Simulation summary

monoclinic Zr₄HfVN₆ (C2/m)
functional: PBEsol+DMFT
largest screened d-shell local moment in the paramagnetic phase: 0.540 Bohr magnetons
max. instantaneous d moment: 1.827 Bohr magnetons
mass enhancement factor: 1.285

cubic NaCaP (F4̄3m)
functional: DFT (PBEsol)
remark: doubtful
orientationally averaged effective hole mass (harmonic average): 3.347 m_0

HfTeSe4 (P2/m)
functional: hybrid DFT (HSE06)
theoretical Eg: 1.2 eV

B1 InN, -2.4% biaxial strain in the (001) plane
functional: WC
strain energy Es: 15.71 meV per atom
average in-plane stress (tensile positive): -8.736 GPa

trigonal Cs₂PtF₆ (P3̄m1)
functional: PET-MAD-S 1.6 (machine-learned potential)
cell volume per atom: 19 Å3/atom

cubic Rb₂LiNiF₆ (Fm3̄m), spins alternating (111) planes
functional: DFT (PBEsol)
volumetric mass density: 4.410 g/cc
average nearest-neighbour interatomic distance: 2.112 angstrom

CoNi4Ru3 (Cmm2)
functional: DFT (PBEsol)
net magnetization: 0.2 μ_B/atom

monoclinic LaY₅As₆ (C2/m)
functional: DFT (r2SCAN)
shortest center-to-vertex distance in the As coordination polyhedron: 2.887 angstrom
longest As bond length in the first coordination shell: 3.006 angstrom